DFT results

compound, space group, functional, formation energy [eV per atom]
tetragonal NaLi2TaS4, I-42m, DFT (r2SCAN), -1.35
tetragonal CaPt2Ga2, I4/mmm, DFT (r2SCAN), -0.90